DFT-r2SCAN gives SrIr2B2 (space group Fddd) an electron occupation of the 5d subshell per iridium atom of 7.9, an Ir 5d-band center vs. EF (occupied states) of -3.70 eV, an electron occupation of the 2p subshell per boron atom of 2.6 and a B 2p-band center vs. EF (occupied states) of -4.15 eV.
r²SCAN+U predicts that Li2AcUF8 (space group I-4) has an electron occupation of the 6d subshell per actinium atom of 0.8, an occupied Ac 6d band center relative to the valence band maximum of -7.42 eV, an electron occupation of the 5f subshell per actinium atom of 0.4, an occupied Ac 5f band center relative to the valence band maximum of -6.86 eV, an electron occupation of the 6d subshell per uranium atom of 0.9 and an occupied U 6d band center relative to the valence band maximum of -7.45 eV.
DFT-r2SCAN predicts that Ti2CrPtN (space group P4/mmm) has an electron occupation of the 2p subshell per nitrogen atom of 4.2 and a N 2p-band center vs. EF (occupied states) of -6.01 eV.
DFT-r2SCAN predicts that Ni5GeSb (space group P4/mmm) has an electron occupation of the 3d subshell per nickel atom of 8.9, a Ni 3d-band center vs. EF (occupied states) of -2.14 eV, an electron occupation of the 4s subshell per germanium atom of 1.5, a Ge 4s-band center vs. EF (occupied states) of -10.27 eV, an electron occupation of the 4p subshell per germanium atom of 3.2 and a Ge 4p-band center vs. EF (occupied states) of -5.06 eV.
DFT-r2SCAN predicts that Sr6PdAg2 (space group P21/c) has an electron occupation of the 4d subshell per palladium atom of 9.7, a Pd 4d-band center vs. EF (occupied states) of -3.11 eV, an electron occupation of the 4d subshell per silver atom of 9.9 and an Ag 4d-band center vs. EF (occupied states) of -4.94 eV.
DFT-r2SCAN predicts that BaSr2Ga (space group I4/mmm) has an electron occupation of the 5p subshell per barium atom of 6.0, a Ba 5p-band center vs. EF (occupied states) of -14.14 eV, an electron occupation of the 4s subshell per gallium atom of 1.8, a Ga 4s-band center vs. EF (occupied states) of -5.67 eV, an electron occupation of the 4p subshell per gallium atom of 3.0 and a Ga 4p-band center vs. EF (occupied states) of -1.05 eV.
DFT-r2SCAN predicts that Ba3Rh4Ge16 (space group I4/mmm) has an electron occupation of the 4p subshell per germanium atom of 2.7 and a Ge 4p-band center vs. EF (occupied states) of -3.40 eV.
DFT-r2SCAN predicts that V2Rh3Pd (space group Cmmm) has an electron occupation of the 3d subshell per vanadium atom of 3.7, a V 3d-band center vs. EF (occupied states) of -2.26 eV, an electron occupation of the 4d subshell per rhodium atom of 8.3, a Rh 4d-band center vs. EF (occupied states) of -3.07 eV, an electron occupation of the 4d subshell per palladium atom of 9.1 and a Pd 4d-band center vs. EF (occupied states) of -3.85 eV.
r²SCAN+rVV10 predicts that CsLiThTe3 (space group Cmcm) has an electron occupation of the 5p subshell per cesium atom of 6.0, an occupied Cs 5p band center relative to the valence band maximum of -7.84 eV, an electron occupation of the 6d subshell per thorium atom of 2.4, an electron occupation of the 5f subshell per thorium atom of 0.6, an occupied Th 5f band center relative to the valence band maximum of -0.62 eV and an electron occupation of the 5s subshell per tellurium atom of 1.7.
r²SCAN+rVV10 predicts that PbMo2O5(SeO3)2 (space group P-1) has an electron occupation of the 6s subshell per lead atom of 1.9, an occupied Pb 6s band center relative to the valence band maximum of -4.91 eV, an electron occupation of the 6p subshell per lead atom of 0.8, an occupied Pb 6p band center relative to the valence band maximum of -3.47 eV, an electron occupation of the 4d subshell per molybdenum atom of 3.4 and an occupied Mo 4d band center relative to the valence band maximum of -4.41 eV.
r²SCAN+U predicts that Rb3NpF8 (space group I4/mmm) has an electron occupation of the 2p subshell per fluorine atom of 5.5 and an occupied F 2p band center relative to the valence band maximum of -2.24 eV.
DFT-r2SCAN predicts that Fr2TlYF6 (space group Fm-3m) has an electron occupation of the 2p subshell per fluorine atom of 5.7 and an occupied F 2p band center relative to the valence band maximum of -2.60 eV.
DFT-r2SCAN gives Ba3Rh2In (space group P2_1/c) an electron occupation of the 5p subshell per indium atom of 2.4 and an In 5p-band center vs. EF (occupied states) of -1.83 eV.
r²SCAN+U gives CaMn(SO4)2 (space group P-3m1) an electron occupation of the 3d subshell per manganese atom of 5.1, an occupied Mn 3d band center relative to the valence band maximum of -1.74 eV, an electron occupation of the 3p subshell per sulfur atom of 1.2, an occupied S 3p band center relative to the valence band maximum of -6.85 eV, an electron occupation of the 2p subshell per oxygen atom of 5.0 and an occupied O 2p band center relative to the valence band maximum of -3.61 eV.
DFT-r2SCAN predicts that Hf3Pt3Sb4 (space group I-43d) has an electron occupation of the 5d subshell per hafnium atom of 2.9, an occupied Hf 5d band center relative to the valence band maximum of -2.53 eV, an electron occupation of the 5d subshell per platinum atom of 9.0, an occupied Pt 5d band center relative to the valence band maximum of -4.05 eV, an electron occupation of the 5s subshell per antimony atom of 1.6 and an occupied Sb 5s band center relative to the valence band maximum of -9.63 eV.
DFT-r2SCAN gives LiAcCd2O4 (space group Cmcm) an electron occupation of the 4d subshell per cadmium atom of 9.9, an occupied Cd 4d band center relative to the valence band maximum of -6.67 eV, an electron occupation of the 6d subshell per actinium atom of 1.2, an occupied Ac 6d band center relative to the valence band maximum of -2.64 eV, an electron occupation of the 5f subshell per actinium atom of 0.5 and an occupied Ac 5f band center relative to the valence band maximum of -2.26 eV.
DFT-r2SCAN predicts that Ti5NbIr2 (space group P-4m2) has an electron occupation of the 3d subshell per titanium atom of 2.9, a Ti 3d-band center vs. EF (occupied states) of -1.45 eV, an electron occupation of the 4d subshell per niobium atom of 4.4, a Nb 4d-band center vs. EF (occupied states) of -1.99 eV, an electron occupation of the 5d subshell per iridium atom of 7.9 and an Ir 5d-band center vs. EF (occupied states) of -3.18 eV.
DFT-r2SCAN gives Ni2Ga3 (space group P-3m1) an electron occupation of the 3d subshell per nickel atom of 8.9, a Ni 3d-band center vs. EF (occupied states) of -2.28 eV, an electron occupation of the 4s subshell per gallium atom of 1.1, a Ga 4s-band center vs. EF (occupied states) of -7.20 eV, an electron occupation of the 4p subshell per gallium atom of 2.2 and a Ga 4p-band center vs. EF (occupied states) of -4.20 eV.
DFT-r2SCAN predicts that La3Ir4Ge4 (space group Immm) has an electron occupation of the 5d subshell per lanthanum atom of 2.0, a La 5d-band center vs. EF (occupied states) of -2.81 eV, an electron occupation of the 4f subshell per lanthanum atom of 0.2, a La 4f-band center vs. EF (occupied states) of -1.88 eV, an electron occupation of the 5d subshell per iridium atom of 8.1 and an Ir 5d-band center vs. EF (occupied states) of -2.81 eV.
DFT-r2SCAN gives CsTlPbF4 (space group I4mm) an electron occupation of the 6s subshell per lead atom of 1.8, an occupied Pb 6s band center relative to the valence band maximum of -5.28 eV, an electron occupation of the 6p subshell per lead atom of 0.8, an occupied Pb 6p band center relative to the valence band maximum of -4.23 eV, an electron occupation of the 2p subshell per fluorine atom of 5.7 and an occupied F 2p band center relative to the valence band maximum of -3.33 eV.
DFT-r2SCAN predicts that Zr4InSi (space group P4/mcc) has an electron occupation of the 3p subshell per silicon atom of 3.0 and a Si 3p-band center vs. EF (occupied states) of -2.78 eV.
DFT-r2SCAN gives Ca5YPd6 (space group Cmmm) an electron occupation of the 4d subshell per yttrium atom of 2.0, an Y 4d-band center vs. EF (occupied states) of -2.45 eV, an electron occupation of the 4d subshell per palladium atom of 9.6 and a Pd 4d-band center vs. EF (occupied states) of -2.86 eV.
DFT-r2SCAN gives Ca2Pd4BiSb3 (space group P-4m2) an electron occupation of the 5s subshell per antimony atom of 1.7, a Sb 5s-band center vs. EF (occupied states) of -9.77 eV, an electron occupation of the 5p subshell per antimony atom of 3.8 and a Sb 5p-band center vs. EF (occupied states) of -3.32 eV.
DFT-r2SCAN gives Ag6Se2S (space group C2/c) an electron occupation of the 4d subshell per silver atom of 9.8, an occupied Ag 4d band center relative to the valence band maximum of -4.07 eV, an electron occupation of the 4p subshell per selenium atom of 4.8, an occupied Se 4p band center relative to the valence band maximum of -3.07 eV, an electron occupation of the 3p subshell per sulfur atom of 4.9 and an occupied S 3p band center relative to the valence band maximum of -3.21 eV.
DFT-r2SCAN predicts that Li4BiSc3S8 (space group R-3m) has an electron occupation of the 6s subshell per bismuth atom of 2.0, an occupied Bi 6s band center relative to the valence band maximum of -9.52 eV, an electron occupation of the 6p subshell per bismuth atom of 2.1, an electron occupation of the 3d subshell per scandium atom of 1.6, an electron occupation of the 3p subshell per sulfur atom of 5.0 and an occupied S 3p band center relative to the valence band maximum of -2.37 eV.
DFT-r2SCAN gives Pd2Te2Se (space group P2_1/m) an electron occupation of the 4d subshell per palladium atom of 9.1, a Pd 4d-band center vs. EF (occupied states) of -3.57 eV, an electron occupation of the 5s subshell per tellurium atom of 1.9, a Te 5s-band center vs. EF (occupied states) of -11.83 eV, an electron occupation of the 5p subshell per tellurium atom of 4.0 and a Te 5p-band center vs. EF (occupied states) of -3.61 eV.
DFT-r2SCAN gives CaMgIn3 (space group I-4m2) an electron occupation of the 5s subshell per indium atom of 1.2, an In 5s-band center vs. EF (occupied states) of -6.23 eV, an electron occupation of the 5p subshell per indium atom of 2.7 and an In 5p-band center vs. EF (occupied states) of -2.76 eV.
DFT-r2SCAN gives Y2TeO6 (space group P212121) an electron occupation of the 4d subshell per yttrium atom of 1.1, an occupied Y 4d band center relative to the valence band maximum of -2.38 eV, an electron occupation of the 5s subshell per tellurium atom of 0.7, an occupied Te 5s band center relative to the valence band maximum of -8.63 eV, an electron occupation of the 5p subshell per tellurium atom of 1.2 and an occupied Te 5p band center relative to the valence band maximum of -4.84 eV.
DFT-r2SCAN predicts that MgTiCuIn (space group P4mm) has an electron occupation of the 5p subshell per indium atom of 2.7 and an In 5p-band center vs. EF (occupied states) of -3.16 eV.
DFT-r2SCAN predicts that CaZn2Al5 (space group Immm) has an electron occupation of the 3d subshell per zinc atom of 9.9, a Zn 3d-band center vs. EF (occupied states) of -8.41 eV, an electron occupation of the 3p subshell per aluminum atom of 2.5 and an Al 3p-band center vs. EF (occupied states) of -4.09 eV.
r²SCAN+rVV10 predicts that Sr2Ca3Sb4 (space group P21/c) has an electron occupation of the 5s subshell per antimony atom of 1.8, an occupied Sb 5s band center relative to the valence band maximum of -8.70 eV, an electron occupation of the 5p subshell per antimony atom of 4.7 and an occupied Sb 5p band center relative to the valence band maximum of -1.85 eV.
DFT-r2SCAN predicts that CrPd12In3 (space group P4/mmm) has an electron occupation of the 3d subshell per chromium atom of 4.8, a Cr 3d-band center vs. EF (occupied states) of -1.84 eV, an electron occupation of the 4d subshell per palladium atom of 9.3, a Pd 4d-band center vs. EF (occupied states) of -2.57 eV, an electron occupation of the 5s subshell per indium atom of 1.1 and an In 5s-band center vs. EF (occupied states) of -5.99 eV.